Calculations on an aluminum-for-zinc substitution (Al_Zn) in ordered SrMg0.8Zn0.2 in P4/mmm (1-in-4 replacement) with DFT-r2SCAN yield a ΔE_sub of 0.0 eV. Calculations on a neutral missing germanium atom (v_Ge) (site 2 of 7) in ordered Si0.5Ge0.5 in P1 (28-atom supercell, Ge-rich conditions) with SevenNet-l3i5 (machine-learned potential) (remark: doubtful: a label or description may not fit the structure that was computed) yield a defect formation enthalpy ΔH_f of 2.0 eV. Calculations on a neutral missing copper atom (v_Cu) in Sc3Cu4Si4 in C2/m (calculated in a cell of 33 atoms) with DFT-HSE06 yield a density of states within about 0.4 eV of the Fermi energy of 0.222 states/eV per atom. Calculations on RbNaMgO2 in C2/c with DFT-HSE06 yield a calculated band gap E_g of 4.2 eV.